Crystal, Case, Method, Remark, net spin magnetic moment per cell [μ_B], Largest local magnetic moment (spin contribution) [μ_B], Largest orbital moment magnitude on any atom [μ_B]
beta-Ge3N4, "Ni_Ge, 16.7% Ni doping", r²SCAN+SOC, "doubtful: the moment doesn't fit the electron count, so bands are partly filled on this k-mesh", 2.247, 1.253, 0.057